First-principles data

When the initial uptake of bis(cyclopentadienyl)dimethylhafnium with no inhibitor on surface pair a-Si₃N₄ (NH₂ at 4.3 nm⁻², NH at 4.3 nm⁻²) versus a-SiO₂ (OH at 4.1 nm⁻²) (p_precursor = 10 Pa) is calculated with transition-state theory on optB88-vdW//r2SCAN+rVV10 (no better than guessing on published processes) (remark: r2SCAN+rVV10 missed its lab check on sticking probabilities; first steps on ideal surfaces, not a film's selectivity; one patch of a glass that a learned potential made; the slab has a lower form; this approach missed its lab check on selectivity), the log10 of the relative uptake rate, Si₃N₄ vs. SiO₂, at 150 °C is -7.0, the log10 of the relative uptake rate, Si₃N₄ vs. SiO₂, at 250 °C is -7.0 and the log10 of the relative uptake rate, Si₃N₄ vs. SiO₂, at 350 °C is -7.0.